Calculated properties

| Compound | Space group | Method | X-ray linear dichroism (XLD) at the boron K edge [Mb] |
|---|---|---|---|
| Ba$_2$Mg(BO$_3$)$_2$ | R-3m | BSE on r²SCAN | 24.30 |
| CuHg$_2$BSe$_4$ | I-4 | BSE on r²SCAN | 2.70 |